DFT results

compound & space group & case & theory & remark & result \\
\hline
FrICl2 (11-20) surface & No. 166 & thickness t = 9.5 Å & rVV10 & doubtful: it includes the strain energy of another functional's geometry & surface energy 0.19 J/m² \\
BiSnIn2Au (11-20) surface & No. 156 & thickness t = 9.0 Å & TM & - & work function 4.05 eV \\
Al2MoWN4 & No. 156 & C atom occupying a N lattice site (next to 4 Al), 1 out of 16 & r2SCAN+SOC & - & substitution energy 4.27 eV \\
MoWS3Se & - & ultrathin sheet & HSE12 & doubtful & ionization potential 6.46 eV \\
ZnO2 & No. 205 & B atom occupying a Zn lattice site, 1 out of 8 & SevenNet-l3i5 (machine-learned potential) & - & substitution energy -0.24 eV \\
Ta6C5N & Amm2 & - & PET-MAD-S 1.6 (machine-learned potential) & - & volume 12.1 Å³ per atom \\
orthorhombic perovskite AlScO3 & - & Ta atom occupying an Al lattice site, 1 out of 8 & DFT (r2SCAN) & - & substitution energy 4.34 eV \\
AgAsS & Pnma & (001) surface, 8.9 Å film & DFT (r2SCAN) & - & theoretical band gap 0.00 eV \\